Computed values

Q: What does binary-encounter-Bethe (BEB) theory on G0W0 levels//ωB97X-D3(BJ) give for gaseous SbCl3(thf) (name: trichloro(tetrahydrofuran)antimony) (remark: not checked against measurements)?
A: The electron-impact total ionization cross section (TICS) at 12 eV is 0.683 Å², the electron-impact total ionization cross section (TICS) at 15 eV is 4.06 Å², the electron-impact total ionization cross section (TICS) at 20 eV is 10.4 Å², the electron-impact total ionization cross section (TICS) at 30 eV is 19.2 Å², the electron-impact total ionization cross section (TICS) at 50 eV is 26.2 Å² and the electron-impact total ionization cross section (TICS) at 70 eV is 27.4 Å².

Task: estimate the binary-encounter-Bethe (BEB) theory on G0W0 levels//ωB97X-D3(BJ) result for gaseous SnH(OMe)3 (name: hydridotrimethoxotin) (remark: not checked against measurements).
Answer: electron-impact total ionization cross section (TICS) at 12 eV 0.503 Å², electron-impact total ionization cross section (TICS) at 15 eV 2.03 Å², electron-impact total ionization cross section (TICS) at 20 eV 5.93 Å², electron-impact total ionization cross section (TICS) at 30 eV 11.8 Å², electron-impact total ionization cross section (TICS) at 50 eV 17.0 Å² and electron-impact total ionization cross section (TICS) at 70 eV 18.3 Å²